First-principles data

Cleavage fracture on a (111) plane decorated with As_Al substitutional defects in Al (space group Fm$\bar{3}$m) (arsenic sheet concentration 3.63/nm², equivalent to 1 in every 4 primitive planar cells, neutral supercell, split at an interlayer distance of 2.30 Å) was studied in r²SCAN+rVV10 on r²SCAN geometries (remark: the same calculation in r2SCAN missed its lab check), where its E$_{seg}$ per As atom (bulk → relaxed cleavage surface, negative values weaken cohesion) equals -0.82 eV and its relative change in relaxed cleavage energy compared with the pristine crystal equals -21.8 %.